* Zn2ScAl3O8 (R-3m): SG4 average volume per atom 10.0 Å³/atom